compound  space group  case  theory  remark  N↑ − N↓ summed over all In atoms [electrons]  N↑ − N↓ summed over all O atoms [electrons]  N↑ − N↓ summed over all P atoms [electrons]
bixbyite In2O3  Ia-3  P on O's site, charge +2, spin 1/2, about C1 symmetry  HSE06 hybrid DFT  this charge is never the stable one  0.09  0.31  0.60